DFT results

Formula  Symmetry  System  Theory  Remark  Result
WPt₃  I4/mmm, no. 139  at 5 GPa  HSE06 hybrid DFT  -  DOS near EF (about ±0.2 eV) 0.497 states/eV per atom; mean Fermi speed 5.599 10⁵ m/s
Pt4SiGe3  Pmm2  on the lattice of Sn4SiGe3  HSE06 hybrid DFT  -  DOS near EF (about ±0.2 eV) 0.535 states/eV per atom
Mn2FeIn  F-43m  -  r2SCAN meta-GGA  not the ground state  DOS near EF (about ±0.2 eV) 1.000 states/eV per atom; mean Fermi speed 3.018 10⁵ m/s; spin polarisation of the electronic states near the Fermi level -67.25 %; maximum spin magnetic moment on a single atom 3.868 μB
W₂Ti  Cmcm, no. 63  -  TASK  -  DOS near EF (about ±0.2 eV) 0.776 states/eV per atom
NbNi₂  Immm, no. 71  constrained to the NbPt₂ lattice  MS-PBEl  -  DOS near EF (about ±0.2 eV) 0.935 states/eV per atom; mean Fermi speed 3.580 10⁵ m/s
CoSc₃N  Pm3̄m, no. 221  -  HSE06 hybrid DFT  -  DOS near EF (about ±0.2 eV) 0.546 states/eV per atom; spin polarisation of the electronic states near the Fermi level 37.25 %; Hill shear modulus 66.28 GPa; isotropic Young's modulus in the Voigt–Reuss–Hill (VRH) scheme 166.2 GPa; elastic constant C11 184.8 GPa; elastic constant C12 76.53 GPa
PtAu₂  C2/m, no. 12  -  DFT (PBEsol)  -  DOS near EF (about ±0.2 eV) 0.517 states/eV per atom
IrGe₂  Pnnm, no. 58  -  HSE06 hybrid DFT  -  DOS near EF (about ±0.2 eV) 0.290 states/eV per atom
LaPdNiZn  R3m, no. 160  -  MS2  -  DOS near EF (about ±0.2 eV) 0.494 states/eV per atom; mean Fermi speed 4.344 10⁵ m/s
YZrF₆  Fm3̄m, no. 225  uniaxially strained by +0.5% along [110]  DFT-LDA  -  DOS near EF (about ±0.2 eV) 0.882 states/eV per atom
LaRh₂AsP  I4mm, no. 107  -  HSE06 hybrid DFT  -  DOS near EF (about ±0.2 eV) 0.614 states/eV per atom
ScNiGa  P6₃/mmc, no. 194  -  WC  -  DOS near EF (about ±0.2 eV) 0.521 states/eV per atom